Calculated properties

crystal & space group & functional & result \\
\hline
Ca$_2$Pt$_4$Sn$_3$Bi & P-4m2, #115 & r2SCAN & ε$_2$^inter(3 eV) 7.1; ε$_2$^inter(5 eV) 8.2 \\
MgHfPd$_2$Bi$_2$ & I-42d, #122 & r2SCAN & ε$_2$^inter(3 eV) 21; ε$_2$^inter(5 eV) 8.5 \\
W2Si & Fddd & r2SCAN & ε$_2$^inter(3 eV) 18; ε$_2$^inter(5 eV) 11 \\
BaCaMg$_2$Ga$_2$ & P-3m1, #164 & r2SCAN & ε$_2$^inter(0.5 eV) 28; ε$_2$^inter(0.75 eV) 38; ε$_2$^inter(1 eV) 34; ε$_2$^inter(1.25 eV) 18; ε$_2$^inter(1.5 eV) 13; ε$_2$^inter(2 eV) 15 \\
Ti4Ni2Al5 & P2/m & r2SCAN & ε$_2$^inter(0.5 eV) 71; ε$_2$^inter(0.75 eV) 52; ε$_2$^inter(1 eV) 36; ε$_2$^inter(1.25 eV) 36; ε$_2$^inter(1.5 eV) 32; ε$_2$^inter(2 eV) 24 \\
CaNi6B4 & P-3m1 & r2SCAN & ε$_2$^inter(3 eV) 12; ε$_2$^inter(5 eV) 5.7 \\
Ca$_2$Pd$_3$AuAs$_4$ & P-4m2, #115 & r2SCAN & ε$_2$^inter(3 eV) 8.1; ε$_2$^inter(5 eV) 6.7 \\
CaPd2Al & Pmmn & r2SCAN & ε$_2$^inter(0.5 eV) 62; ε$_2$^inter(0.75 eV) 58; ε$_2$^inter(1 eV) 30; ε$_2$^inter(1.25 eV) 21; ε$_2$^inter(1.5 eV) 19; ε$_2$^inter(2 eV) 9.1 \\
AgSb$_2$As & P4mm, #99 & r2SCAN & ε$_2$^inter(3 eV) 11; ε$_2$^inter(5 eV) 3.6 \\
Pd$_3$InAl$_2$ & P4/mmm, #123 & r2SCAN & ε$_2$^inter(3 eV) 9.6; ε$_2$^inter(5 eV) 6.6 \\
YSc$_2$HfAs$_4$ & P2/m, #10 & r2SCAN & ε$_2$^inter(3 eV) 11; ε$_2$^inter(5 eV) 9.3 \\
Sc2MgAu4Ga & R-3m & r2SCAN & ε$_2$^inter(3 eV) 11; ε$_2$^inter(5 eV) 7.9 \\